Computed values

| compound | space group | system | expt. | functional | remark | result |
|---|---|---|---|---|---|---|
| L21 AlRu2Ti (110) surface | - | thickness t = 4.3 Å | - | optB88-vdW | - | calculated band gap 0.0 eV |
| bcc iron | - | neutral vacancy, 32-atom simulation cell, with respect to the elemental phases | Fe (bcc, Im-3m): vacancy formation energy = 1.54 eV (paramagnetic) | r²SCAN | doubtful: it includes the strain energy of another functional's geometry | formation energy 1.9 eV |
| trigonal cadmium germanium nitride (11-20) surface | P3m1, No. 156 | thickness t = 8.2 Å | - | WC | - | electron affinity 4.9 eV |
| orthorhombic Ga3InAs2Sb2 | Amm2, No. 38 | - | - | GGA-PBE | - | lattice constant a 4.302 Å; lattice constant b 8.631 Å; lattice constant c 12.21 Å |
| AuSn2 | Pbca | (001) surface, 11.8 Å film | - | GGA-PBEsol | - | mean distance to the nearest neighbour 2.704 Å; distance between the film's outermost nuclei 9.356 Å; shortest distance between two atoms 2.682 Å |
| orthorhombic Sn2CuPt (010) surface | Pnnm, No. 58 | thickness t = 10.5 Å | - | LDA | - | density of states within about 0.2 eV of the Fermi level 0.568 states/eV per atom |
| hexagonal vanadium disilicide (0001) surface | - | thickness t = 6.3 Å | - | GGA-PBEsol | - | density of states within about 0.2 eV of the Fermi level 0.806 states/eV per atom; spin polarisation near the Fermi level -6.78 %; largest spin moment on one atom 0.809 μB |
| monoclinic silicon disulfide | P21/c, No. 14 | - | - | PBE+D3(BJ) | - | mean spacing of the layers 5.978 Å |
| TiMoS2Te2 | P3m1 | neutral Ti vacancy, 24-atom cell, from the pure elements | - | LDA | doubtful: it includes the strain energy of another functional's geometry | formation energy 3.6 eV |
| TaSiC2 | P63mc | - | - | GGA-PBEsol | - | formation energy 0.1 eV/atom |
| hexagonal close-packed aluminum (0001) surface | - | thickness t = 9.4 Å | - | GGA-PBE | - | mean distance to the nearest neighbour 2.855 Å; distance between the film's outermost nuclei 7.044 Å; shortest distance between two atoms 2.855 Å |
| rhombohedral cadmium tin arsenide (11-20) surface | R-3m, No. 166 | thickness t = 6.0 Å | - | optB88-vdW | - | density of states within about 0.2 eV of the Fermi level 0.806 states/eV per atom |
| orthorhombic WTi | Cmmm, No. 65 | Hf-for-Ti substitution, dopant: Hf, 6.25% | - | LDA | - | density of states within about 0.4 eV of the Fermi level 1.193 states/eV per atom |
| Ga5AsSb4 | Cm | (010) surface, 6.4 Å film | - | GGA-PBEsol | - | surface energy 0.6 J/m2 |
| tetragonal Mo2W3 | I4/mmm, No. 139 | Ta-for-Mo substitution, substituted fraction x = 1/10 | - | GGA-PBEsol | doubtful | substitution energy -0.5 eV |
| bulk Janus 3R-MoSSe | - | 2D slab, 2-layer slab | - | r2SCAN+rVV10 | doubtful | ionization energy 6.0 eV |